Simulation summary

Within DFT (PBEsol), Cr2AgS4 (space group Fd-3m) (spins tetrahedral) is found to have an average nearest-neighbour interatomic distance of 2.367 Å. cubic Bi1 O6 Pb1 Sb1 Sr1 (space group F-43m) was studied in AM05, where its average electron effective mass equals 0.31 m_e. monoclinic Te1 V2 (space group C2/m) (on the lattice of Ti2Te) was studied in DFT (PBEsol) (remark: doubtful: a control may not isolate what it is meant to, or may not be quite as described), where its average DOS within approximately ±0.4 eV of the Fermi level equals 0.792 states/eV per atom. Within DFT (PBEsol), tetragonal Co4 Fe1 In5 (space group P4/mmm) (+0.8% uniaxial strain along [110]) is found to have a ⟨ε⊥⟩ of -0.266 %. Within hybrid DFT (HSE06), tetragonal Mo4 Ti3 (space group I4/mmm) (+1.6% biaxial strain in the (001) plane, other dimensions held) is found to have a computed band gap Eg of 0.00 eV. cubic Al1 Co1 Mn1 Rh1 (space group F-43m) was studied in LDA+SOC, where its average DOS within approximately ±0.2 eV of the Fermi level equals 0.530 states/eV per atom, its maximum site-projected spin moment equals 2.932 Bohr magnetons and its largest absolute orbital contribution to an atom's magnetic moment equals 0.027 Bohr magnetons. Within MACE-MPA-0 (machine-learned potential), cubic Nb1 Ni5 (space group F-43m) is found to have a cell volume per atom of 12.1 Å³ per atom. Within DFT (PBEsol), tetragonal Ca1 S2 Sn1 (space group P4/mmm) is found to have a cell volume per atom of 23.1 Å³ per atom.